Computed values

Au₅CsGa₈ in No. 123; r2SCAN+rVV10; volume: 21.4 Å³ per atom
Ag3VO4 in C2/c, temperature: 300; Boltzmann equation in PET-MAD, on a structure that the potential relaxed and DFT didn't; mean ratio of phonon linewidth to phonon frequency at 300 K from the Boltzmann equation with MLIP force constants: 13.35 %
Na4Tl4Al6Si6O24BrF in P23; hybrid DFT (HSE06); calculated energy band gap: 5.37 eV
O₆SiZn₄ in No. 4; r2SCAN, of the electrons alone, at long wavelengths; n_max − n_min: 0.030; n: 1.832
CsCl-type CaPd in Pm-3m; DFT (r2SCAN); calculated energy band gap: 0.00 eV
AsInSi in No. 44, temperature: 300; hybrid DFT (HSE06); component of the lattice thermal conductivity tensor along c at 300 K (DFT-HSE06, BTE): 17.87 W/m·K
calcium-ferrite-type CaGa₂O₄ in No. 62; hybrid DFT (HSE06); net magnetization: 0.00 μB/atom
PbZr₃ in No. 221; r2SCAN+rVV10; crystal density: 8.84 g/cm^3; signed distance to the hull of all other phases (positive above): 29 meV per atom; cohesive energy: 5.50 eV/atom; density of states at the Fermi level: 1.04 per eV per atom
GeMg₈Sb in No. 99; vdW-DF-cx; net magnetization: 0.00 μB/atom
Mo₂N in No. 141; DFT (r2SCAN); rms group velocity of electrons at the Fermi energy: 4.35 10⁵ m/s; a-axis plasma energy ħω_p: 5.34 eV; b-axis plasma frequency: 5.34 eV; plasma frequency along the c axis: 5.04 eV
CuLiS in No. 166; r2SCAN+D4; formation enthalpy: -0.82 eV/atom
BaF₂O₃W in No. 4, start: r²SCAN; G0W0 from r2SCAN; minimum direct band gap Eg (G0W0 on r2SCAN): 6.07 eV; direct QP gap minus fundamental QP gap (G_0W_0 from r2SCAN): 0.03 eV
Zr4Pd2O in Fd-3m; DFT-PBEsol; shear elastic modulus: 38 GPa; modulus of elasticity: 107 GPa
BaFO₃P in No. 62, element: O, hole: whole; r2SCAN, with a whole hole; first inflection point of the O K-edge with a full core hole: 534.3 eV; photon energy of the first O K-edge NEXAFS peak (FCH): 537.6 eV; X-ray absorption cross section at the first maximum of the oxygen K edge in the full-core-hole approximation: 1.564 Mb; O K-edge XAS energy at maximum intensity, E_max (FCH): 537.6 eV
BrClNa₂Rb₂Sb₂Sn₂ in No. 160; a learned potential; energy above this phase of the lowest-lying other polymorph found by crystal structure prediction (both optimised with a machine-learned force field): -12 meV per atom
pyrochlore Hf₂O₇Tb₂, (211) facet; DFT (r2SCAN); surface energy γ: 1.88 J/m²
GeTc in No. 198, spin-orbit: if heavy; DFT (r2SCAN); ω_log (r2SCAN, with any SOC correction): 17.3 meV; clean-limit London penetration depth (r2SCAN, with any spin-orbit correction): 85 nm; intrinsic coherence length ξ0 (r²SCAN, SOC-corrected where applicable): 96 nm; relative spread of the superconducting gap over the Fermi surface (r2SCAN, with any SOC correction): 31 %; λ⟨ω²⟩ (r2SCAN, with any SOC correction): 222 meV²; depairing current density Jd of the defect-free crystal: 14 MA/cm²
LuTe₂ in No. 12; DFT (r2SCAN); crystal density: 7.06 g/cm^3; signed distance to the hull of all other phases (positive above): 48 meV per atom; cohesive energy: 4.21 eV/atom
Bi₃Sb₆Sn in No. 166; r2SCAN+rVV10; majority-minus-minority spin polarisation of the current: 0.00 %; rms group velocity of electrons at the Fermi energy: 4.99 10⁵ m/s; minimum plasma frequency over all directions: 1.41 eV; ρ0λ: 88.0 10⁻¹⁶ Ω m²; ρλ along the best axis: 74.5 10⁻¹⁶ Ω m²; ρλ along the worst axis: 137.7 10⁻¹⁶ Ω m²
alpha-quartz O₂Si in No. 154; DFT (r2SCAN); largest squared coupling factor of the longitudinal thickness mode: 0.9 %; d33,max: 2.4 pC/N; maximum longitudinal piezoelectric constant e33: 0.17 C/m2; max. clamped-film piezoelectric constant e31,f: 0.19 C/m2; maximum longitudinal piezoelectric voltage coefficient: 59.4 mV m/N; highest thin-film figure of merit for energy harvesting (e31,f²/ε): 0.9 GPa
Li17Mg5Pd7Ge7Te4 in R3m; r2SCAN+rVV10; polarization-dependent reflectance difference (633 nm): 14 points; a* − b*: 60
Al₄CuSc in No. 123; DFT (r2SCAN); crystal density: 3.81 g/cm^3; signed distance to the hull of all other phases (positive above): 38 meV per atom; cohesive energy: 4.09 eV/atom; density of states at the Fermi level: 0.24 per eV per atom
PbHf(BO3)2 in R-3, temperature: 300; DFT (r2SCAN); c-axis phonon thermal conductivity κph at T = 300 K (Boltzmann transport equation, r²SCAN meta-GGA): 1.89 W/m·K
K₂ORb₄ in No. 139; DFT (r2SCAN); polarization-dependent reflectance difference (633 nm): 12 points; mean imaginary relative permittivity ε″ due to interband transitions in the 800–2500 nm range: 4.1; average 700–1350 nm optical absorption per particle volume for a small spherical nanoparticle in water: 65.0 μm² per μm³; average 400–700 nm optical absorption per particle volume for a small spherical nanoparticle in water: 20.0 μm² per μm³
CuFPSr in No. 129; r2SCAN+rVV10; shear elastic modulus: 42 GPa; modulus of elasticity: 108 GPa
wurtzite MgO in P63mc; DFT (r2SCAN); formation enthalpy: -2.86 eV/atom; vs experimental value: MgO (Fm-3m): formation enthalpy -601.6 kJ/mol (298 K, microcrystal)
double perovskite Ca2FeOsO6 in P21/c; r2SCAN+U; crystal density: 6.16 g/cm^3; signed distance to the hull of all other phases (positive above): -37 meV per atom
CuO₅Pd₄ in No. 66; r2SCAN+U; crystal density: 7.79 g/cm^3; signed distance to the hull of all other phases (positive above): 2 meV per atom; density of states at the Fermi level: 0.07 per eV per atom
NaNbO3 in P-31c; r2SCANh; calculated energy band gap: 5.07 eV; vs experimental value: NaNbO3 (orthorhombic perovskite, Pbcm): band gap 3.45 eV
F₂Sb in No. 147; vdW-DF-cx; crystal density: 3.89 g/cm^3; signed distance to the hull of all other phases (positive above): 280 meV per atom; density of states at the Fermi level: 0.01 per eV per atom
Sb₂SrZn₂ in No. 164, (011̄3) facet; r2SCAN+rVV10; surface energy γ: 0.61 J/m²
L12 Ir₃Zr, (111) facet; r2SCAN+rVV10; surface energy γ: 2.99 J/m²